First-principles data

Q: What does HSE06 hybrid DFT give for the LuLaO₂(112̄0) surface (space group R3̄m) (10.1 Å thick) (remark: doubtful: it includes the strain energy of another functional's geometry)?
A: The specific surface energy is 1.4 J m⁻².

Task: estimate the HSE06 hybrid DFT result for the LaRhGeO(100) surface (space group P4/nmm) (8.2 Å thick) (remark: doubtful: it includes the strain energy of another functional's geometry).
Answer: specific surface energy 1.3 J m⁻²

Q: What does vdW-DF-C09 give for the (100) surface of RbAu2AsS4 (space group I222) (9.3 Å film) (remark: doubtful: it includes the strain energy of another functional's geometry)?
A: The specific surface energy is 0.4 J m⁻².

Task: estimate the SevenNet-l3i5 (machine-learned potential) result for the MgMo₄Ir₅(110) surface (space group P4/mmm) (7.8 Å thick).
Answer: specific surface energy 2.4 J m⁻²

Task: estimate the r2SCAN meta-GGA result for the antiferroelectric NaCN(001) surface (4.9 Å thick).
Answer: specific surface energy 0.5 J m⁻²

Task: estimate the PET-OMat-S (machine-learned potential) result for the CsRh₂As₂(101) surface (space group I4/mmm) (7.7 Å thick).
Answer: specific surface energy 0.7 J m⁻²

Task: estimate the r2SCAN meta-GGA result for the BaRhIn₂(001) surface (space group Cmcm) (16.0 Å thick).
Answer: specific surface energy 0.9 J m⁻²

Task: estimate the r2SCAN+D3(BJ)-ATM+SOC result for the BaGaSbF(100) surface (space group P4/nmm) (9.6 Å thick).
Answer: specific surface energy 0.5 J m⁻²

Task: estimate the vdW-DF2 result for the SnZnO₂(010) surface (space group Pm) (8.5 Å thick) (remark: doubtful: it includes the strain energy of another functional's geometry).
Answer: specific surface energy 0.4 J m⁻²

Task: estimate the r2SCAN meta-GGA result for the SrScAgTe₃(001) surface (space group P2₁/m) (9.5 Å thick).
Answer: specific surface energy 0.3 J m⁻²

Q: What does HSE06 hybrid DFT give for the (10-10) surface of YbAuIn (space group P-62m) (20.2 Å film) (remark: doubtful: it includes the strain energy of another functional's geometry)?
A: The specific surface energy is 0.9 J m⁻².

Q: What does HISS+SOC give for the LuInO₃(100) surface (space group Pnma) (11.4 Å thick) (remark: doubtful: it includes the strain energy of another functional's geometry)?
A: The specific surface energy is 1.5 J m⁻².

Q: What does DFT (PBEsol) give for the (001) surface of Pt8Ni (space group I4/mmm) (5.8 Å film)?
A: The specific surface energy is 2.3 J m⁻².

Q: What does MACE-MPA-0 (machine-learned potential) give for the (110) surface of RuRh2Co (space group P4/mmm) (3.7 Å film)?
A: The specific surface energy is 2.3 J m⁻².

Task: estimate the rVV10 result for the (11-20) surface of InSn (space group P-6m2) (14.6 Å film) (remark: doubtful: it includes the strain energy of another functional's geometry).
Answer: specific surface energy 0.4 J m⁻²

Task: estimate the HSE06 hybrid DFT result for the VW₈Mo₄(0001) surface (space group R3̄m) (11.7 Å thick) (remark: doubtful: it includes the strain energy of another functional's geometry).
Answer: specific surface energy 3.7 J m⁻²

Task: estimate the BEEF-vdW result for the LaCuIrGe₂(100) surface (space group I4̄m2) (4.2 Å thick) (remark: doubtful: it includes the strain energy of another functional's geometry).
Answer: specific surface energy 1.0 J m⁻²

Task: estimate the optB86b-vdW result for the TiCoAl(001) surface (space group Cmcm) (4.0 Å thick) (remark: doubtful: it includes the strain energy of another functional's geometry).
Answer: specific surface energy 2.2 J m⁻²

Task: estimate the HSE06 hybrid DFT result for the ordered NbW₀.₂Mo₀.₈(101) surface (space group P4/mmm) (9.4 Å thick) (remark: doubtful: it includes the strain energy of another functional's geometry).
Answer: specific surface energy 3.3 J m⁻²

Task: estimate the HSE06 hybrid DFT result for the Sc₄PdIn₃(110) surface (space group P4/mmm) (7.0 Å thick) (remark: doubtful: it includes the strain energy of another functional's geometry).
Answer: specific surface energy 1.1 J m⁻²

Q: What does HSE06 hybrid DFT give for the CrCu₈(001) surface (space group I4/mmm) (3.6 Å thick) (remark: doubtful: it includes the strain energy of another functional's geometry)?
A: The specific surface energy is 1.4 J m⁻².

Task: estimate the PET-OMAD-S (machine-learned potential) result for the (10-10) surface of Pt3GeBi5 (space group P31m) (5.7 Å film).
Answer: specific surface energy 0.7 J m⁻²

Q: What does r2SCAN+D3(BJ) give for the Cd₃Hg₂SeTe₄(100) surface (space group Imm2) (9.1 Å thick)?
A: The specific surface energy is 0.3 J m⁻².

Q: What does MACE-MPA-0 (machine-learned potential) give for the (001) surface of NbCo3 (space group Pmmn) (9.0 Å film)?
A: The specific surface energy is 2.3 J m⁻².

Task: estimate the SevenNet-0 (machine-learned potential) result for the IrNi(001) surface (space group I4₁/amd) (7.5 Å thick).
Answer: specific surface energy 2.4 J m⁻²

Q: What does DFT (PBEsol) give for the Pb₅Sn₂Se₇(001) surface (space group C2/m) (9.5 Å thick)?
A: The specific surface energy is 0.3 J m⁻².

Q: What does PET-OMAD-S (machine-learned potential) give for the RbSnCl₃(100) surface (space group P2₁/m) (10.9 Å thick)?
A: The specific surface energy is 0.1 J m⁻².

Task: estimate the SOGGA result for the HfAuIn(110) surface (space group I4/mmm) (9.5 Å thick) (remark: doubtful: it includes the strain energy of another functional's geometry).
Answer: specific surface energy 1.3 J m⁻²

Q: What does r2SCAN+D3(BJ)-ATM give for the Ti₂Rh(110) surface (space group I4/mmm) (6.4 Å thick)?
A: The specific surface energy is 2.5 J m⁻².

Task: estimate the DFT (PBEsol) result for the Pd₅AuIn₆(001) surface (space group P2/m) (7.0 Å thick).
Answer: specific surface energy 0.9 J m⁻²

Task: estimate the r2SCAN meta-GGA result for the W₅Mo₄(110) surface (space group I4/mmm) (13.3 Å thick).
Answer: specific surface energy 3.2 J m⁻²

Q: What does HSE03 give for the MgZr₃Rh₄(112̄0) surface (space group R3̄m) (6.8 Å thick) (remark: doubtful: it includes the strain energy of another functional's geometry)?
A: The specific surface energy is 1.6 J m⁻².